compound  space group  system  functional  remark  result
AlVC2  R3m  (11-20) slab, film thickness 6.5 Å  DFT-PBEsol  -  conduction band minimum below the vacuum level 3.9 eV
Ga2AlAs3  Imm2  (100) slab, film thickness 6.0 Å  r2SCAN+D3(BJ)-ATM  -  ionization energy 5.4 eV
Ag5Zn8  I-43m  cadmium replacing zinc (12-fold site), substituted fraction x = 1/16  DFT (LDA)  doubtful: the k-mesh, or the interpolation on it, may be too coarse  density of states within about 0.4 eV of the Fermi energy 0.196 states/eV per atom
CdI2  -  Al substituting for Cd in a sheet, under +2.25% of biaxial strain in its plane, 8.33% Al  DFT-PBE  -  workfunction 3.9 eV